rubidium hexafluorotantalate (RbTaF6) (R-3) by G0W0 with spin-orbit coupling => calculated bandgap 11.10 eV
Cs3 Mn5 O12 (P1) by r2SCAN+U => calculated bandgap 0.49 eV
Bi1 La1 O6 Ra2 (R3) by HSE06 => calculated bandgap 3.07 eV
Lu2NCl3 (P21/m) by HSE06 => calculated bandgap 4.37 eV
SbAsTe2I2 (Cm) by HSE06 => calculated bandgap 1.10 eV
Na3 Se4 Ta1 (I-43m) by r2SCAN => calculated bandgap 1.97 eV
Ca2 Mo1 O6 Sr1 (R3) by an optimally tuned hybrid with spin-orbit coupling => calculated bandgap 4.65 eV
sodium metasilicate (Na2SiO3) (Cmc2_1) by HSE06 => calculated bandgap 5.69 eV